Computed values

According to r²SCAN+rVV10 shifted to the HSE06 gap, C8H10N4Se2 (C2/c, no. 15) has a refractive index at 589 nm in a direction 40° from the a axis of 1.87, a b-axis refractive index at 589 nm of 2.01 and a n (λ = 589 nm, E at 48° to c) of 2.08. According to r2SCAN meta-GGA, Ca2Mg7 (R-3m, no. 166) has an interband imaginary permittivity ε″ at 0.5 eV of 83, an interband imaginary permittivity ε″ at 0.75 eV of 62, an interband imaginary permittivity ε″ at 1 eV of 41, an interband imaginary permittivity ε″ at 1.25 eV of 26, an interband imaginary permittivity ε″ at 1.5 eV of 19 and an interband imaginary permittivity ε″ at 2 eV of 11. According to r2SCAN meta-GGA, In6TeO12 (R-3, no. 148) has a mean Bader charge on indium atoms of 2.00 e, a mean Bader charge on tellurium atoms of 3.43 e and a mean Bader charge on oxygen atoms of -1.28 e. At the r2SCAN meta-GGA level, Ca3Pt7Ga2 (R-3m, no. 166) shows a lightness in the CIE L*a*b* color space of 83, an a* coordinate in CIELAB color space of -2, a CIELAB yellow-blue coordinate b* of 4 and a chroma in the CIE L*a*b* colour space of 4. According to r2SCAN meta-GGA, Y3Al5 (Pnma) has a mean atomic volume of 22 Å^3/atom. At the r2SCAN meta-GGA level, Ca5Ge5Si2 (C2/m, no. 12) shows a minimum germanium–silicon bond distance d_min of 2.36 Å, a first-neighbor distance r(Ge–Ge) of 2.83 Å and a minimum calcium–germanium bond distance d_min of 3.02 Å. At the r2SCAN meta-GGA level, FeNiAl2 (Fm-3m, no. 225) shows a minimum iron–aluminum bond distance d_min of 2.49 Å and a minimum nickel–aluminum bond distance d_min of 2.49 Å. According to r²SCAN+rVV10, Sn2Ge4Te7 (R-3m) has a Sn 5s projected DOS at the Fermi level (states/eV per Sn atom) of 0.33, a Sn 5p projected DOS at the Fermi level (states/eV per Sn atom) of 0.084, a Ge 4s projected DOS at the Fermi level (states/eV per Ge atom) of 0.13, a Ge 4p projected DOS at the Fermi level (states/eV per Ge atom) of 0.097, a Te 5s projected DOS at the Fermi level (states/eV per Te atom) of 0.011 and a Te 5p projected DOS at the Fermi level (states/eV per Te atom) of 0.47. According to r2SCAN meta-GGA, RbK2VO4 (I-42m, no. 121) has an effective mass of electrons in the (001) plane of 2.3 m₀ and an effective mass of electrons along the crystallographic c axis of 5.1 m₀. According to r2SCAN meta-GGA, Ag3Zn2 (C2/c, no. 15) has a density of electronic states at εF of 0.26 per eV per atom. According to r2SCAN meta-GGA, InMo6Se4S4 (P1, no. 1) has a density of electronic states at εF of 0.50 per eV per atom. At the r2SCAN meta-GGA level, Al4Si2O8(OH)F3 (Pc, no. 7) shows an E_hull of 4 meV per atom, an atomization energy per atom of 6.05 eV per atom and a calculated density of 3.52 g/cm^3. As measured, Al2SiO4F1.5(OH)0.5 (alloy, topaz, Pnma) has a density of 3.532 g/cm³ (natural, 15.48% F, 2.45% water).